First-principles data

Compound & Symmetry & System & Functional & Remark & Density of states within about 0.4 eV of the Fermi level [states/eV per atom] \\
\hline
Ca2Ga3SiZn4 & P-4m2 & - & GGA-PBEsol & doubtful & 0.300 \\
Bi2BrO4Yb & P4/mmm & neutral native bromine interstitial, simulation box of 32 atoms & GGA-PBEsol & doubtful: two programs disagree under PBEsol & 0.432 \\
Al3Pt2 & P-3m1 & indium replacing platinum, 8.33% In substitution & GGA-PBEsol & - & 0.186 \\
Zr3TiN4 & P-1 & neutral Ti vacancy, 32-atom cell & GGA-PBEsol & doubtful: it relaxed to a cell whose proportions differ from the given one's by over 8% & 0.308 \\
AuC2SnZr4 & P-6m2 & neutral native carbon interstitial, simulation box of 32 atoms & r²SCAN & - & 0.428 \\
Al4BaGa3 & P4/mmm & neutral gallium vacancy (5-fold site), simulation box of 32 atoms & GGA-PBEsol & - & 0.282 \\
AgNi2Zr2 & P4/mbm & copper replacing nickel, substitution level 1/12 & AM05 & - & 0.775 \\
Ag3La5 & P4/mmm & strontium replacing lanthanum (next to 8 Ag and 6 La), substitution level 1/20 & GGA-PBEsol & - & 1.089 \\